r²SCAN+D3(BJ) predicts that a (100)-oriented S<sub>5</sub>Sc<sub>5</sub>Si surface [C2/m, monoclinic] (16.5 Å film) has an E<sub>vac</sub> − E<sub>F</sub> of 3.66 eV. HISS gives Ni substituting for Pt in ScHfPt [Pnma] (1 in 8) a mean density of states in a window of roughly ±0.4 eV centred on E<sub>F</sub> of 0.379 states/eV per atom. r2SCAN gives Au substituting for Pd (11-fold site) in BaPd4B [Pnma] (1 in 16) a substitutional energy of 0.10 eV. r²SCAN+SOC gives SnGeSi [P-3m1] a mean density of states in a window of roughly ±0.4 eV centred on E<sub>F</sub> of 0.208 states/eV per atom. HSE06 gives a (110)-oriented AuCu<sub>4</sub> surface [I4/m, tetragonal] (4.1 Å film) a computed band-gap energy of 0.00 eV. Stillinger-Weber (force field) gives ordered Cd<sub>0.8</sub>Hg<sub>0.2</sub>Se [I-4m2, tetragonal] a B<sub>0</sub> of 53 GPa. LDA predicts that the (110) surface of FeB-type TiSi [Pnma] (9.5 Å film) has an E<sub>vac</sub> − E<sub>F</sub> of 4.28 eV. rVV10 predicts that a Fe atom occupying a Co lattice site (Fe<sub>Co</sub>) (6-fold site) in Co<sub>2</sub>In<sub>4</sub>Sc<sub>3</sub> [P-6, hexagonal] (1 in 6) has a mean density of states in a window of roughly ±0.4 eV centred on E<sub>F</sub> of 0.669 states/eV per atom, a spin polarisation of the electronic states near the Fermi level of -16.70 %, a net μ<sub>spin</sub> per cell of 2.009 μ_B and a maximum local spin moment of 2.032 μ_B. PBEsol gives the (001) surface of Au3Sn2Ge2 [C2/m] (18.7 Å film) a ⟨d<sub>NN</sub>⟩ of 2.647 Å, a vertical distance between the film's topmost and bottommost nuclei of 17.37 Å and a minimum nearest-neighbour distance of 2.479 Å. r2SCAN gives Sn6Ge2Te5Se3 [Immm] a volume per atom of 29.0 A^3/atom. rev-vdW-DF2 gives a neutral vacant Sn site (Va<sub>Sn</sub>) (site 2 of 3) in AgIr<sub>3</sub>Sn<sub>4</sub>Sr<sub>2</sub> [P-4m2, tetragonal] (30-atom cell) a mean density of states in a window of roughly ±0.4 eV centred on E<sub>F</sub> of 0.617 states/eV per atom. MVS predicts that a (100)-oriented As<sub>2</sub>BaCrCu surface [I-4m2, tetragonal] (6.1 Å film) (remark: doubtful: the cells may differ in a second way, such as a distortion that only some of them made, so their differences needn't come from the stated change) has a spin polarisation of the electronic states near the Fermi level of 74.25 %. r2SCAN predicts that the (010) surface of SrAu2SnSe4 [I222] (11.8 Å film) has an electron affinity χ of 4.08 eV. PBEsol gives the (100) surface of LaCuAlSi2 [I-4m2] (4.1 Å film) an E<sub>vac</sub> − E<sub>F</sub> of 3.91 eV. MACE-MPA-0 (machine-learned potential) gives a (11-20)-oriented AsAuSr surface [P-6m2, hexagonal] (4.4 Å film) a surface energy σ of 0.70 J m⁻². r²SCAN-L predicts that a Sb atom occupying a Bi lattice site (Sb<sub>Bi</sub>) in BiPtSe [P2<sub>1</sub>3, cubic] (1 in 8) (remark: doubtful: it includes the strain energy of another functional's geometry) has a substitutional energy of -0.20 eV. HISS predicts that BaHO<sub>2</sub>V [P4/mmm, tetragonal] has a maximum local spin moment of 1.607 μ_B. r2SCAN gives Ca<sub>2</sub>CuNi [R3m, rhombohedral] a mean density of states in a window of roughly ±0.2 eV centred on E<sub>F</sub> of 0.661 states/eV per atom. r2SCAN predicts that a (100)-oriented BCPdY surface [P4/nmm, tetragonal] (11.1 Å film) has a ⟨d<sub>NN</sub>⟩ of 1.888 Å, a vertical distance between the film's topmost and bottommost nuclei of 9.546 Å and a minimum nearest-neighbour distance of 1.429 Å. HSE06 predicts that a neutral vacant Ti site (Va<sub>Ti</sub>) in GeO<sub>4</sub>Ti [I4<sub>1</sub>md, tetragonal] (48-atom cell) (remark: doubtful) has a net μ<sub>spin</sub> per cell of 4 μ_B. PBEsol predicts that a neutral N interstitial defect (N<sub>i</sub>) in AlCo<sub>3</sub>Ga<sub>2</sub> [P4/mmm, tetragonal] (24-atom cell) has a displacement d<sub>max</sub> of the most displaced host atom of 0.289 Å. r2SCAN predicts that a neutral vacant Co site (Va<sub>Co</sub>) in CoMgRuV [F-43m, cubic] (32-atom cell) has an avg. 1NN radial relaxation around the defect (+ outward, − inward) of -0.043 Å and a displacement d<sub>max</sub> of the most displaced host atom of 0.105 Å. PET-OMat-S (machine-learned potential) predicts that Re substituting for Ti in TiRh3 [Pm-3m] (1 in 8) has a substitutional energy of 1.85 eV. r²SCAN+rVV10 gives BaIrNiZn [R3m, rhombohedral] a mean density of states in a window of roughly ±0.4 eV centred on E<sub>F</sub> of 0.595 states/eV per atom.